Calculated properties

## TiSn$_{3}$S$_{4}$Te$_{4}$ in Cm, #8, Cl$_\text{Te}$ center (site 1 of 3), site fraction 1/8
DFT (PBEsol) results
energy of substitution: -1.49 eV

## Zr$_{5}$Ru$_{6}$Al in C2/m, #12, Ta$_\text{Zr}$ center (site 3 of 3), site fraction 1/10
DFT (PBEsol) results
energy of substitution: 0.32 eV

## keithconnite (Pd$_{20}$Te$_{7}$), Cl$_\text{Te}$ center (12-fold site), site fraction 1/14
DFT (PBEsol) results
energy of substitution: 1.72 eV

## Sc$_{3}$FeSi$_{3}$ in C2/m, #12, Co$_\text{Fe}$ center, site fraction 1/6
r2SCAN+rVV10 results
energy of substitution: -0.68 eV